Computed values

crystal; case; theory; remark; energy of the initial state with respect to the neutral site plus free H₂ [eV]
O vacancy close to the GaN(0001)/Al₂SiO₅ interface; 2.4 Å into the amorphous Al2SiO5 from interface 1, the Ga face, (0001), of GaN against Al2SiO5, total charge 0, reaction: Si-Si + H2 → Si-H + H-Si; r2SCAN; "one path at one site in one model; the reactants have a lower arrangement; not checked against measurements"; 1.14
a-Hf₀.₅Zr₀.₅O₂/a-SiO₂ interface with a nearby oxygen vacancy; 0.3 Å into the amorphous Hf0.5Zr0.5O2 from interface 1, total charge 0, reaction: the O vacancy + H2 → 2 H on its cations; HISS; "one path at one site in one model; the H2 is bound to the site; the reactants have a lower arrangement; not checked against measurements"; 0.52